PBEsol ΔSCF on r2SCAN+rVV10 geometries gives a Si atom (bonded to 4 O, and to O of the surface) of intact adsorbed Si(OEt)4 on clean amorphous InGaZnO4 (adsorption density 0.86 nm⁻²) (remark: not checked against measurements; one small patch, and a learned potential made the glass; at best metastable, as a reacted form is lower) a core-level Si 2p3/2 binding-energy shift (relative to Si bonded to 4 O in gaseous Si(OEt)4) of 0.57 eV. r2SCAN ΔSCF on r2SCAN+rVV10 geometries gives an N atom (in C6H16MoN3; bonded to 2 C and Mo) of the adsorbed product of the step O-Mo(NtBu)2(NMe2)* → O-Mo(NtBu)(NMe2)(NH)* + Me2C=CH2 (earlier: Mo(NtBu)2(NMe2)2 binds at O-H and loses NMe2 as HNMe2) on α-cristobalite SiO2(101) with 4.9 single silanols per nm² (coverage 0.61 per nm²) (remark: not checked against measurements; the product may have lower forms) a core-level N 1s binding-energy shift (relative to N bonded to 2 C and Mo in gaseous Mo(NtBu)2(NMe2)2) of 1.07 eV, an initial-state part of the N 1s shift (relative to N bonded to 2 C and Mo in gaseous Mo(NtBu)2(NMe2)2) of 1.56 eV and a final-state (screening) part of the N 1s shift (relative to N bonded to 2 C and Mo in gaseous Mo(NtBu)2(NMe2)2) of -0.49 eV.